DFT results

With DFT (r2SCAN), we obtain for VTaAg4P2O12 [#8] (remark: doubtful: it includes the strain energy of another functional's geometry) a ΔE_mix vs. C2/m Ag2VPO6 and C2/m Ag2TaPO6 of 6.759 meV per atom.